Simulation summary

Ba₃InS₄Cl (I4/mcm), neutral Ba vacancy (10-fold site), 36-atom cell / PBEsol+D3 (remark: doubtful: the moment doesn't fit the electron count, so bands are partly filled on this k-mesh) / net spin moment of the cell: 1.757 μB / largest spin moment on one atom: 0.142 μB